- coincidence interface of Ru(0001) with Ta-terminated WC-type TaN(0001), matched at 16:13 surface cells, rotated by 13.9°, TaN strained by 2.2% and 2.2%: DFT-PBEsol (remark: not checked against measurements; an idealized interface) work of cleaving inside the Ru, leaving its interfacial layer attached 5.30 J/m^2
- the coincidence interface of Ru(0001) with β-Si3N4(0001), matched at 25:3 surface cells, rotated by 30°, Si3N4 strained by 2.6% and 2.6%: DFT-r2SCAN (remark: not checked against measurements; an idealized interface) work of cleaving inside the Ru, leaving its interfacial layer attached 5.14 J/m^2